Relaxed structures from a DFT study of S substituting for Ti at the coincidence interface of C54 TiSi2(001) with N-terminated wurtzite AlN(000-1)

They can include metastable forms and reference structures, such as a clean host or a free molecule. Learned potentials proposed many of the starting structures, and made any amorphous part.

A slab (Al36N36Si54Ti27, net moment 6.1 μB), relaxed in r2SCAN with the first 30 atoms held:
153
Lattice="9.5153 0 0 4.7153 8.2648 0 0 0 36.82" pbc="T T F"
N 11.582 5.033 13.535
N 3.676 2.253 13.556
N 5.257 5.02 13.551
N 8.428 5.037 13.63
N 9.986 7.765 13.648
N 6.824 7.767 13.685
N 6.841 2.275 13.767
N 10.032 2.282 13.76
N 13.161 7.754 13.779
Al 3.707 0.455 14.214
Al 2.186 3.245 14.186
Al 5.184 3.232 14.203
Al 3.673 5.826 14.19
Al 6.824 5.908 14.205
Al 10.04 5.924 14.163
Al 0.548 0.425 14.349
Al 6.831 0.414 14.312
Al 8.44 3.239 14.296
Si 3.765 4.089 16.39
Si 3.748 1.201 16.672
Si 6.241 5.48 16.676
Si 10.752 5.456 16.682
Si 6.358 0.007 16.789
Ti 6.246 2.646 16.754
Ti 10.914 2.659 16.809
Si 8.569 3.918 16.786
Ti 8.534 6.824 16.816
Ti 13.298 6.858 16.801
Si 6.066 8.249 16.817
Si 8.641 1.272 16.925
N 3.696 0.432 6.529
N 8.441 3.187 6.499
N 3.669 5.942 6.545
N 0.526 0.437 6.556
N 6.869 0.432 6.555
N 2.096 3.186 6.564
N 5.265 3.186 6.576
N 6.841 5.941 6.559
N 10.013 5.939 6.577
Al 3.642 2.225 6.865
Al 6.913 2.297 6.88
Al 10.008 2.322 6.859
Al 8.396 4.971 6.864
Al 11.655 5.005 6.868
Al 5.233 5.07 6.871
Al 13.173 7.72 6.882
Al 6.878 7.774 6.862
Al 9.947 7.809 6.881
N 6.842 2.248 8.828
N 10.021 2.239 8.833
N 3.698 2.281 8.841
N 5.267 4.997 8.842
N 8.436 5.028 8.835
N 11.573 5.024 8.845
N 6.791 7.783 8.83
N 10.029 7.77 8.83
N 13.168 7.815 8.829
Al 3.69 0.428 9.231
Al 3.665 5.951 9.218
Al 0.517 0.438 9.348
Al 6.874 0.435 9.345
Al 2.085 3.178 9.251
Al 5.274 3.177 9.317
Al 8.442 3.177 9.264
Al 6.841 5.947 9.272
Al 10.006 5.944 9.311
N 3.693 0.416 11.196
N 2.082 3.177 11.205
N 5.286 3.175 11.234
N 3.671 5.963 11.188
N 6.847 5.952 11.212
N 10.001 5.952 11.223
N 0.515 0.435 11.294
N 6.877 0.436 11.289
N 8.438 3.177 11.253
Al 11.6 5.026 11.629
Al 3.679 2.254 11.653
Al 5.259 5.029 11.65
Al 8.423 5.027 11.694
Al 6.833 7.773 11.733
Al 9.986 7.777 11.714
Al 6.856 2.273 11.765
Al 10.032 2.275 11.756
Al 13.173 7.762 11.775
Si 4.936 3.344 18.819
Ti 12.134 4.733 18.786
Ti 5.008 0.599 18.877
Si 2.7 2.004 18.883
Si 7.396 1.99 18.922
Si 9.738 3.338 18.929
Ti 7.372 4.737 18.888
Si 5.031 6.124 18.87
Si 9.793 6.127 18.892
Si 7.313 7.482 18.907
Si 12.085 7.472 18.921
Ti 9.78 0.6 19.025
Ti 2.634 0.609 21.039
Ti 7.401 0.595 21.048
Si 5.046 2.017 21.012
Si 7.352 3.345 21.036
Si 2.579 3.356 21.011
Ti 5.001 4.723 21.009
Ti 9.754 4.744 21.048
Si 7.406 6.125 21.035
Si 12.164 6.098 21.015
Si 9.707 7.477 21.038
Si 9.798 2.015 21.081
Si 4.952 7.435 21.065
Si 6.215 4.05 23.146
Si 1.423 1.278 23.178
Si 6.161 1.27 23.16
Ti 3.816 2.673 23.165
Ti 8.575 2.677 23.17
Si 10.991 4.073 23.188
Si 3.767 5.402 23.155
Si 8.527 5.414 23.168
Ti 6.18 6.796 23.16
Ti 10.933 6.792 23.169
Si 8.589 8.197 23.168
Si 13.339 8.188 23.159
Si 3.806 1.281 25.316
Si 8.566 1.256 25.282
Ti 6.204 2.66 25.297
Ti 10.96 2.66 25.317
Si 3.827 4.079 25.332
Si 8.608 4.066 25.284
Si 6.187 5.387 25.256
Ti 8.552 6.8 25.321
Ti 13.318 6.816 25.281
Si 6.199 8.181 25.29
Si 10.95 8.205 25.312
Si 10.923 5.429 25.382
Si 5.001 5.915 27.324
Si 9.636 3.293 27.437
Ti 7.37 4.723 27.427
Si 12.126 7.567 27.432
Si 7.402 7.671 27.435
Ti 9.794 0.569 27.466
Ti 5.027 0.66 27.525
Si 2.654 1.913 27.457
Si 7.471 1.914 27.456
Si 4.975 3.41 27.489
Si 9.72 6.192 27.501
Ti 12.135 4.724 27.604
Si 6.535 6.433 29.294
Si 10.887 2.643 29.434
Si 6.419 2.989 29.356
Si 4.017 6.6 29.382
Ti 9.397 4.781 29.529
Ti 3.937 2.446 29.629
Ti 11.031 6.898 29.604
Si 8.612 7.794 29.691
Si 12.07 4.608 30.271

A slab (Al36N36SSi54Ti26, net moment 5 μB), relaxed in r2SCAN with the first 30 atoms held:
153
Lattice="9.5153 0 0 4.7153 8.2648 0 0 0 36.82" pbc="T T F"
N 11.582 5.033 13.535
N 3.676 2.253 13.556
N 5.257 5.02 13.551
N 8.428 5.037 13.63
N 9.986 7.765 13.648
N 6.824 7.767 13.685
N 6.841 2.275 13.767
N 10.032 2.282 13.76
N 13.161 7.754 13.779
Al 3.707 0.455 14.214
Al 2.186 3.245 14.186
Al 5.184 3.232 14.203
Al 3.673 5.826 14.19
Al 6.824 5.908 14.205
Al 10.04 5.924 14.163
Al 0.548 0.425 14.349
Al 6.831 0.414 14.312
Al 8.44 3.239 14.296
Si 3.765 4.089 16.39
Si 3.748 1.201 16.672
Si 6.241 5.48 16.676
Si 10.752 5.456 16.682
Si 6.358 0.007 16.789
Ti 6.246 2.646 16.754
Ti 10.914 2.659 16.809
Si 8.569 3.918 16.786
Ti 8.534 6.824 16.816
Ti 13.298 6.858 16.801
Si 6.066 8.249 16.817
Si 8.641 1.272 16.925
N 3.696 0.433 6.528
N 8.441 3.187 6.499
N 3.668 5.942 6.545
N 0.526 0.437 6.555
N 6.869 0.432 6.554
N 2.096 3.186 6.564
N 5.265 3.186 6.575
N 6.841 5.942 6.559
N 10.014 5.939 6.577
Al 3.641 2.225 6.864
Al 6.913 2.297 6.88
Al 10.009 2.322 6.858
Al 8.398 4.97 6.864
Al 11.655 5.004 6.867
Al 5.231 5.069 6.871
Al 13.173 7.72 6.882
Al 6.877 7.777 6.863
Al 9.947 7.81 6.881
N 6.842 2.248 8.828
N 10.021 2.239 8.833
N 3.698 2.28 8.841
N 5.268 4.998 8.841
N 8.435 5.029 8.834
N 11.573 5.025 8.845
N 6.791 7.781 8.829
N 10.029 7.77 8.83
N 13.168 7.814 8.828
Al 3.69 0.428 9.23
Al 2.085 3.178 9.249
Al 3.665 5.951 9.218
Al 0.517 0.437 9.348
Al 6.874 0.435 9.344
Al 5.275 3.176 9.316
Al 8.442 3.177 9.263
Al 6.841 5.947 9.275
Al 10.006 5.944 9.31
N 3.693 0.416 11.195
N 2.082 3.177 11.204
N 5.286 3.175 11.234
N 3.671 5.963 11.187
N 6.847 5.952 11.213
N 10 5.952 11.223
N 0.515 0.434 11.293
N 6.878 0.436 11.289
N 8.438 3.177 11.252
Al 11.599 5.025 11.628
Al 3.678 2.255 11.652
Al 5.258 5.029 11.651
Al 8.423 5.026 11.695
Al 6.833 7.773 11.734
Al 9.986 7.777 11.714
Al 6.856 2.273 11.764
Al 10.032 2.275 11.755
Al 13.173 7.762 11.775
Si 4.94 3.347 18.819
Ti 12.135 4.733 18.783
Ti 5.009 0.601 18.876
Si 2.696 1.998 18.877
Si 7.398 1.991 18.925
Si 9.736 3.337 18.929
Ti 7.374 4.738 18.889
Si 5.035 6.123 18.87
Si 9.793 6.128 18.891
Si 7.312 7.48 18.91
Si 12.084 7.475 18.92
Ti 9.779 0.597 19.025
Ti 2.631 0.611 21.038
Si 5.047 2.021 21.008
Si 7.341 3.347 21.041
Si 2.59 3.356 20.998
Ti 5.003 4.723 21.012
Ti 9.748 4.746 21.044
Si 7.402 6.129 21.043
Si 12.164 6.093 21.011
Si 9.704 7.48 21.029
Ti 7.403 0.594 21.052
Si 9.794 2.016 21.077
Si 4.958 7.434 21.076
Si 10.986 4.04 23.149
Si 3.774 5.414 23.145
Si 1.417 1.275 23.177
Si 6.157 1.277 23.153
Ti 3.82 2.672 23.157
Ti 8.568 2.681 23.171
Si 6.224 4.088 23.172
Si 8.525 5.417 23.17
Ti 6.176 6.791 23.189
Ti 10.935 6.801 23.153
Si 8.579 8.185 23.161
Si 13.341 8.181 23.17
Si 10.909 5.38 25.246
Si 3.825 1.235 25.301
Si 8.572 1.267 25.27
Ti 6.181 2.667 25.278
Ti 10.977 2.652 25.321
Si 3.853 4.09 25.294
Si 8.54 4.073 25.311
Ti 8.536 6.806 25.31
Ti 13.307 6.802 25.322
Si 6.195 8.212 25.302
Si 10.975 8.215 25.319
Si 6.134 5.394 25.365
Si 7.451 1.984 27.27
Si 4.873 3.296 27.38
Si 9.659 3.389 27.431
Ti 12.06 4.62 27.406
Si 9.866 6.144 27.35
Ti 9.784 0.685 27.466
Si 2.742 1.833 27.452
Si 12.076 7.446 27.505
Si 7.269 7.542 27.462
Ti 5.075 0.609 27.637
Ti 7.404 4.732 27.567
Si 4.982 6.27 27.613
Si 10.897 2.475 29.279
Si 8.454 6.7 29.311
Ti 8.348 2.293 29.531
Si 5.801 3.908 29.524
Ti 10.217 4.872 29.457
Si 3.787 5.317 29.542
Si 13.415 7.709 29.502
S 5.925 1.717 29.949
Si 7.83 4.724 30.381

A slab (Al36N36Si54Ti27, net moment 5.2 μB), relaxed in r2SCAN with the first 30 atoms held:
153
Lattice="9.5153 0 0 4.7153 8.2648 0 0 0 36.82" pbc="T T F"
N 11.582 5.033 13.535
N 3.676 2.253 13.556
N 5.257 5.02 13.551
N 8.428 5.037 13.63
N 9.986 7.765 13.648
N 6.824 7.767 13.685
N 6.841 2.275 13.767
N 10.032 2.282 13.76
N 13.161 7.754 13.779
Al 3.707 0.455 14.214
Al 2.186 3.245 14.186
Al 5.184 3.232 14.203
Al 3.673 5.826 14.19
Al 6.824 5.908 14.205
Al 10.04 5.924 14.163
Al 0.548 0.425 14.349
Al 6.831 0.414 14.312
Al 8.44 3.239 14.296
Si 3.765 4.089 16.39
Si 3.748 1.201 16.672
Si 6.241 5.48 16.676
Si 10.752 5.456 16.682
Si 6.358 0.007 16.789
Ti 6.246 2.646 16.754
Ti 10.914 2.659 16.809
Si 8.569 3.918 16.786
Ti 8.534 6.824 16.816
Ti 13.298 6.858 16.801
Si 6.066 8.249 16.817
Si 8.641 1.272 16.925
N 3.696 0.432 6.529
N 8.441 3.187 6.5
N 3.669 5.942 6.546
N 0.526 0.437 6.556
N 6.869 0.432 6.555
N 2.096 3.186 6.564
N 5.265 3.187 6.576
N 6.841 5.941 6.559
N 10.013 5.938 6.577
Al 3.643 2.225 6.866
Al 6.912 2.297 6.88
Al 10.008 2.321 6.859
Al 8.394 4.972 6.863
Al 11.655 5.005 6.869
Al 5.235 5.071 6.87
Al 13.173 7.72 6.882
Al 6.877 7.772 6.861
Al 9.947 7.809 6.881
N 6.842 2.248 8.829
N 10.021 2.239 8.833
N 3.697 2.281 8.841
N 5.267 4.997 8.842
N 8.436 5.027 8.835
N 11.573 5.024 8.845
N 6.791 7.783 8.83
N 10.029 7.77 8.83
N 13.168 7.815 8.829
Al 3.69 0.428 9.231
Al 3.666 5.951 9.218
Al 0.517 0.438 9.348
Al 6.874 0.435 9.345
Al 2.085 3.178 9.253
Al 5.274 3.177 9.317
Al 8.442 3.177 9.264
Al 6.841 5.947 9.27
Al 10.006 5.944 9.311
N 3.693 0.417 11.196
N 2.082 3.177 11.206
N 5.285 3.175 11.234
N 3.671 5.964 11.188
N 6.847 5.952 11.211
N 10.001 5.952 11.223
N 0.515 0.435 11.294
N 6.877 0.437 11.29
N 8.438 3.177 11.253
Al 5.259 5.029 11.65
Al 11.599 5.026 11.629
Al 3.679 2.254 11.653
Al 8.423 5.027 11.694
Al 6.833 7.773 11.733
Al 9.986 7.777 11.714
Al 6.856 2.273 11.764
Al 10.032 2.274 11.756
Al 13.173 7.762 11.775
Si 4.942 3.349 18.821
Ti 12.135 4.735 18.78
Ti 5.008 0.601 18.87
Si 2.697 1.998 18.872
Si 7.399 1.99 18.929
Si 9.737 3.335 18.929
Ti 7.374 4.736 18.891
Si 5.036 6.125 18.877
Si 9.792 6.127 18.886
Si 7.31 7.476 18.909
Si 12.085 7.475 18.921
Ti 9.78 0.594 19.03
Ti 2.63 0.613 21.03
Si 5.054 2.013 21.002
Si 2.588 3.356 20.985
Ti 5.006 4.719 21.024
Ti 9.747 4.748 21.038
Si 7.4 6.131 21.044
Si 12.172 6.09 21.007
Si 9.71 7.483 21.014
Ti 7.411 0.589 21.059
Si 9.79 2.019 21.085
Si 7.347 3.343 21.053
Si 4.952 7.433 21.092
Ti 3.826 2.682 23.129
Si 10.983 4.032 23.132
Ti 10.941 6.798 23.129
Si 8.578 8.178 23.129
Si 1.418 1.269 23.172
Si 6.164 1.281 23.155
Ti 8.566 2.673 23.202
Si 6.236 4.081 23.185
Si 3.777 5.413 23.169
Si 8.524 5.407 23.169
Ti 6.179 6.785 23.203
Si 13.349 8.195 23.203
Si 3.819 1.244 25.211
Si 10.963 5.366 25.211
Ti 6.191 2.673 25.309
Ti 10.96 2.659 25.299
Si 3.887 4.059 25.291
Si 8.555 4.103 25.338
Ti 8.549 6.815 25.282
Si 6.186 8.23 25.307
Si 11.011 8.185 25.261
Si 8.528 1.287 25.37
Si 6.129 5.393 25.409
Ti 13.331 6.799 25.356
Si 9.863 6.063 27.271
Ti 5.02 0.525 27.354
Si 2.747 1.829 27.366
Si 9.682 3.399 27.436
Ti 2.621 4.587 27.395
Ti 9.802 0.725 27.522
Si 7.319 2.035 27.479
Si 4.891 3.131 27.51
Si 7.322 7.574 27.456
Ti 7.434 4.797 27.643
Si 5.13 6.397 27.567
Si 12.068 7.357 27.571
Si 1.571 2.593 29.246
Si 4.444 4.883 29.232
Si 8.709 6.919 29.336
Ti 10.379 4.973 29.428
Ti 6.562 0.63 29.469
Ti 8.613 2.517 29.624
Si 13.508 7.841 29.628
Si 6.22 3.379 29.664
Si 8.024 4.915 30.392
